First-principles data

Crystal; Symmetry; Theory; Volume [Å³ per atom]
Zr₃GeN; Cmcm; r2SCAN; 17
hafnium nickel silicide (HfNiSi₃); Cmmm; PBEsol; 15